- β-Si3N4(0001) with 6.0 × 10¹⁴ NH2/cm² and 6.0 × 10¹⁴ NH/cm², etch step (*N)2(*NH)Si(OH) + HF(g) → (*N)2SiF(OH)···*NH2 (HF adding across the Si-N back bond (to *NH)), computational cell spanning 1.50 nm² in the surface plane: r2SCAN+rVV10 (remark: this method missed its lab check on barriers; a higher saddle may lie on the way) ΔE‡ relative to the adsorbed reactants 1.26 eV, ΔE_TS vs. isolated reactants 0.53 eV, reverse barrier 0.20 eV
- Si(100)-(2×1), with one H on each dimer atom, etch step (*Si)2(*SiH)SnF + HF(g) + H2O(g) → (*Si)2SnF2 + *SiH2 + H2O(g) (HF breaking the Sn-Si dimer bond, with H2O as the proton's relay; Sn in place of the reacting Si atom), 1.18 nm² cell: RPBE//r2SCAN+rVV10 (remark: r2SCAN+rVV10 missed its lab check on barriers) ΔE‡ relative to the adsorbed reactants 1.56 eV, ΔE_TS vs. isolated reactants 1.06 eV, E(TS) − E(adsorbed products) 1.16 eV
- amorphous SiO2 with a surface OH concentration of 4.1 × 10¹⁴ cm⁻², etch step (*O)3SiF + HF(g) + H2O(g) → (*O)2SiF2 + *OH + H2O(g) (HF breaking the Si-O back bond, with H2O as the proton's relay), four-coordinate silicon site, initial bond distances 1.58 Å to fluorine and 1.60, 1.61 and 1.63 Å to oxygen, 1.45 nm² cell: ωB97M-V//r2SCAN+rVV10 (remark: r2SCAN+rVV10 missed its lab check on barriers; one patch of a glass that a learned potential made; one site of one small amorphous model; the reference surface relaxed to a lower form; the surface is metastable, as it has a lower form) intrinsic barrier from the adsorbed state 0.93 eV, ΔE_TS (relative to the separated reactants) -0.26 eV, reverse reaction barrier with the products still adsorbed 1.72 eV
- a-SiCN:H with 39 at.% H (modeled as Si36N22C28H54), reaction Si-CH3 + HCl → Si-Cl + CH4 of one molecule with one Si-CH3 bond, bond with the minimum transition-state energy among those sampled: PBE0-D3(BJ) on r2SCAN+rVV10 geometries (remark: barely checked against measurements; the glass is a bond-switching model; probably about 0.2 eV too low, to judge by coupled cluster on molecules; a higher saddle may lie on the way) barrier to reaction from the molecule's energetically most favourable state beside the bond 0.94 eV